Calculations on H_i at the As-terminated core of the Lomer dislocation in cubic gallium monoarsenide (GaAs) [F4̄3m, cubic] (Burgers vector 1/2⟨110⟩, line along ⟨110⟩, glide plane (001), core structure: 5/7 ring, one defect per 16.0 Å of line) with r2SCAN (remark: not checked against measurements; the crystal between the cell's cores is strongly sheared) yield a transition level above the bulk valence band (+1/-1, in the bulk) of 0.70 eV.
Calculations on the reaction Ta((CH3)3CN)(N(CH3)2)2(NH2)* → Ta((CH3)3CN)(N(CH3)2)2* + NH2* on N-terminated ε-TaN(10-11) with optB88-vdW//rev-vdW-DF2 (remark: the same calculation in rev-vdW-DF2 missed its lab check; the barrier may be far too high, as the path may not begin at the reactant's lowest pose) yield an activation barrier from the adsorbed reactant of 0.95 eV.
With r²SCAN with semicore states, we obtain for an O atom (bonded to 3 In at 2.05 to 2.07 Å) in amorphous In₂O₃ (quenched sample no. 5, free of defects) (remark: such values missed their lab check; a learned potential made the glass) a quadrupole coupling C_Q of ¹⁷O of 6.38 MHz.
With PBEsol on rescaled r²SCAN geometries, we obtain for the N–N complex, with each N sitting off-centre in its own Ni vacancy, in orthorhombic nickel monosilicide (NiSi) [Pnma, orthorhombic] (MnP structure, 96-atom host supercell) (remark: not checked against measurements; may include binding to the vacancy beside N; the two sharing one site, which wasn't tried, may be lower; the interaction reaches far, so further shells and periodic images may matter; only an order of magnitude, with no vibrational entropy) a log10 of the equilibrium pairing constant (the pairs' concentration over the product of the lone atoms', all per host atom, in dilute solution at 100 °C) of 21.3 and a log10 of the equilibrium pairing constant (the pairs' concentration over the product of the lone atoms', all per host atom, in dilute solution at 400 °C) of 11.9.